Computed values

With CHGNet 0.3.0 (machine-learned potential), we obtain for Mo7Co6 (R-3m) (+3% uniaxial strain along [1-100]) an average volume per atom of 13.3 A^3/atom. Calculations on LaLuTa2N4O2 (Fmm2) with MACE-MPA-0+D3(BJ) (machine-learned potential) yield an average volume per atom of 12.6 A^3/atom.